First-principles data

Task: estimate the r2SCAN+rVV10 shifted to the HSE06 gap result for CsGdSe₄ (P4/nbm).
Answer: theoretical offset of the absorption onset above the band gap 0.93 eV, threshold energy for direct absorption of 10 per micrometer 2.67 eV, optical absorption coefficient for vertical transitions at a wavelength of 589 nm 0.00 per μm and ideal solar cell efficiency for a 0.5 μm thick absorber with direct absorption only 9.0 %

Q: What does r2SCAN+rVV10 shifted to the HSE06 gap give for Na₃Ba₂NpSe₆ (C2/m)?
A: The theoretical offset of the absorption onset above the band gap is 0.20 eV, the threshold energy for direct absorption of 10 per micrometer is 1.69 eV, the optical absorption coefficient for vertical transitions at a wavelength of 589 nm is 9.4 per μm and the ideal solar cell efficiency for a 0.5 μm thick absorber with direct absorption only is 26.1 %.